First-principles data

| crystal | case | functional | remark | difference in vacancy-mediated diffusion activation energy from W self-diffusion, taken as barrier difference less vacancy binding energy [eV] |
|---|---|---|---|---|
| Li at an W site in a-Ni<sub>55</sub>W<sub>45</sub> | mean over sites | PBEsol on r²SCAN geometries | the same calculation in r2SCAN missed its lab check; a learned potential made the glass; only 1 site gave a value; sites were chosen for an easy hop of the host's atom | -0.75 |